compound & symmetry & system & method & remark & specific surface energy [J/m²] \\
\hline
Fe2Ir & I4/mmm & (102) surface & r²SCAN & - & 2.6 \\
ZnSnAsP(221) & #9 & - & r2SCAN+rVV10 & - & 0.9 \\
FeNiSi(101) & #62 & - & r²SCAN & - & 2.1 \\
Ti2InN & P63/mmc & (0001) surface & r²SCAN & - & 1.9 \\
AcNiGa3 & I4mm & (110) surface, no spin & r²SCAN & - & 1.1 \\
Ti$_{2}$NbZn(110) & #216 & - & r²SCAN & - & 1.6 \\
ordered AgI$_{1.5}$Br$_{0.5}$($\bar{1}$11) & #2 & - & r2SCAN+rVV10 & may be polar & 0.3 \\
CaNi2SnAs & I4mm & (103) surface, no spin & r²SCAN & - & 0.7 \\